Computed values

monolayer MgAl$_2$S$_4$ stacked on monolayer PtSe$_2$ was studied in r2SCAN+rVV10 with HSE06 band edges (remark: this method failed a lab check: barrier for holes), where its valence band offset of PtSe$_2$ with respect to MgAl$_2$S$_4$ equals 0.146 eV.
a film of MoSi$_2$(001) on BaZrN$_2$(001) was studied in r2SCAN+rVV10 with HSE06 band edges (remark: this method failed a lab check: a barrier's change between two metals on one substrate), where its electron Schottky barrier equals 1.65 eV and its hole Schottky barrier equals 0.332 eV.
Within r2SCAN+rVV10 with HSE06 band edges, a film of CoSi(100) on LaSF(001) (remark: this method failed a lab check: a barrier's change between two metals on one substrate) is found to have an electron Schottky barrier of -0.00355 eV and a hole Schottky barrier of 2.36 eV.
Within r2SCAN+rVV10, a film of hexagonal Si$_3$N$_4$(10-10) on NaLuS$_2$(10-14), coincidence cell 2 is found to have a work of separation W$_{sep}$ of 1.71 J/m2, a shortest film–substrate distance of 2.17 Å and an interface dipole (ID) of 0.261 eV.
Within r2SCAN+rVV10, a film of K$_2$SnCl$_6$(100) on SrPo(100) is found to have a work of separation W$_{sep}$ of 0.238 J/m2, a shortest film–substrate distance of 3.08 Å and an interface dipole (ID) of -1.92 eV.
Within r2SCAN+rVV10, a film of Pd(110) on LaRhO$_3$(100) (remark: this method failed a lab check: work of separation) is found to have a work of separation W$_{sep}$ of 2.22 J/m2.
Within r2SCAN+rVV10, a film of RuAl(110) on Rb$_2$O(110), coincidence cell 4 is found to have a shortest film–substrate distance of 1.78 Å and an interface dipole (ID) of 4.13 eV.
Within r²SCAN, Ho on top of Cd$_2$SeTe(001) is found to have a specific interfacial energy of -2.77 J/m2.
the NdNbO$_4$(010)/Si(110) interface, coincidence cell 3 was studied in r2SCAN+rVV10 with HSE06 band edges (remark: 4f levels left out), where its valence band offset of NdNbO$_4$ with respect to Si equals -3.92 eV and its conduction band offset of NdNbO$_4$ with respect to Si equals 0.150 eV.
the Ba$_{0.5}$Pb$_{0.5}$HfO$_3$/LaScO$_3$ heterojunction, pseudomorphic on BaSnO$_3$(001) was studied in a dielectric-dependent hybrid with spin–orbit coupling, where its valence band offset of Ba$_{0.5}$Pb$_{0.5}$HfO$_3$ with respect to LaScO$_3$ equals 0.438 eV, its calculated band gap E$_g$ of Ba$_{0.5}$Pb$_{0.5}$HfO$_3$ equals 4.46 eV and its calculated band gap E$_g$ of LaScO$_3$ equals 6.04 eV.
a film of rhombohedral InSe(0001) on rhombohedral Al$_2$O$_3$(0001) was studied in r2SCAN+rVV10, where its work of separation W$_{sep}$ equals 0.371 J/m2, its shortest film–substrate distance equals 2.79 Å and its interface dipole (ID) equals -0.294 eV.
Within r2SCAN+rVV10, a film of TiSi$_2$(111) [Fddd] on Pd$_4$Se(110) is found to have a work of separation W$_{sep}$ of 4.07 J/m2, a shortest film–substrate distance of 2.33 Å and an interfacial contact potential of -0.107 eV.
Within r2SCAN+rVV10, a film of NbB(010) on ZrN(100) is found to have a work of separation W$_{sep}$ of 5.61 J/m2, a shortest film–substrate distance of 2.21 Å and an interfacial contact potential of 1.85 eV.
Ir3Mo on amorphous HfSiO4 was studied in r²SCAN (remark: a learned potential made the glass), where its work function of the separated electrode equals 4.67 eV and its unrelaxed work of separation equals 1.35 J/m2.
TiAl(101)/rhombohedral trifluoride-structured AlF$_3$(01−12) was studied in r2SCAN+rVV10, where its interface spacing equals 1.60 Å.
Within r2SCAN+rVV10, MgBr2 on GaS is found to have an interlayer binding energy of 10.6 meV/Å², an interlayer separation of 3.48 Å and an interfacial dipole shift of -0.0541 eV.
Within r²SCAN, Rh$_5$Ir$_3$ in P4/mmm is found to have a magnetic moment per atom of 0.00 μ_B/atom.
TaTc in Pm-3m was studied in r²SCAN, where its shear modulus equals 142 GPa and its modulus of elasticity in tension equals 364 GPa.
NiAs on top of Ga$_2$AsSb(110) was studied in r2SCAN with HSE06 band edges (remark: this method failed a lab check: a barrier's change between two contacts on one III–V crystal; this method failed a lab check: a barrier's change between two nitrides or other such compounds on Si or Ge), where its electron Schottky barrier equals 0.164 eV and its hole Schottky barrier equals 0.247 eV.
Pm-3m HoHg(100) on P4/mbm RbAlF4(001) was studied in r2SCAN+rVV10, where its shortest film–substrate distance equals 3.60 Å and its interface dipole (ID) equals 0.855 eV.
Within r²SCAN, Ba on top of CdS(0001) is found to have a specific interfacial energy of -4.77 J/m2.
Fm-3m Li2S(110) on C2/m Ga2O3(100) was studied in r2SCAN+rVV10, where its work of separation W$_{sep}$ equals 0.796 J/m2, its shortest film–substrate distance equals 2.00 Å and its interface dipole (ID) equals -0.595 eV.
P-421m AgYTe2(100) on P-4m2 InGaAs2(112) [zincblende (110)] was studied in r2SCAN+rVV10, where its work of separation W$_{sep}$ equals 0.605 J/m2, its shortest film–substrate distance equals 2.60 Å and its interface dipole (ID) equals 0.694 eV.
a film of Au(110) on BaZnF$_4$(010) was studied in r2SCAN+rVV10 with HSE06 band edges (remark: this method failed a lab check: a barrier's change between two metals on one substrate), where its electron Schottky barrier equals 2.18 eV and its hole Schottky barrier equals 4.99 eV.
P63/mmc MoSe2(0001) on F-43m BN(110) was studied in r2SCAN+rVV10, where its work of separation W$_{sep}$ equals 0.341 J/m2, its shortest film–substrate distance equals 3.27 Å and its interface dipole (ID) equals 0.00537 eV.
a film of Si(111) on Nd$_2$O$_3$(0001) was studied in r2SCAN+rVV10, where its shortest film–substrate distance equals 1.70 Å.
a film of HfSe$_2$(0001) on WSe$_2$(0001) was studied in r2SCAN+rVV10, where its work of separation W$_{sep}$ equals 0.282 J/m2, its shortest film–substrate distance equals 3.57 Å and its interface dipole (ID) equals 0.0931 eV.
Within HSE06 with spin–orbit coupling, the In$_{0.3125}$Al$_{0.6875}$As$_{0.5}$P$_{0.5}$/ZnSTe (43.75% Te) heterojunction, pseudomorphic on Ge(110) (remark: this method failed a lab check: barrier for electrons) is found to have a conduction band offset of ZnS$_{0.5625}$Te$_{0.4375}$ with respect to In$_{0.3125}$Al$_{0.6875}$As$_{0.5}$P$_{0.5}$ of 0.224 eV.
Within r2SCAN+rVV10, P6422 TaSi2(0001) on P63/mmc Be(0001) is found to have a work of separation W$_{sep}$ of 3.14 J/m2, a shortest film–substrate distance of 2.25 Å and an interfacial contact potential of -1.15 eV.
Within r2SCAN+rVV10 with HSE06 band edges, F-43m ZnS(110) on F-43m ZnTe(110) is found to have a valence band offset of ZnS with respect to ZnTe of -1.38 eV and a conduction band offset of ZnS with respect to ZnTe of -0.00521 eV.
Fm-3m NaCl(100) on F-43m AlSb(100) was studied in r2SCAN+rVV10 with HSE06 band edges, where its valence band offset of NaCl with respect to AlSb equals -4.61 eV and its conduction band offset of NaCl with respect to AlSb equals 0.520 eV.
Within r2SCAN+rVV10, a film of ferroelectric orthorhombic HfO$_2$(100) on BaSe(100) is found to have a work of separation W$_{sep}$ of 0.871 J/m2, a shortest film–substrate distance of 2.55 Å and an interface dipole (ID) of 1.65 eV.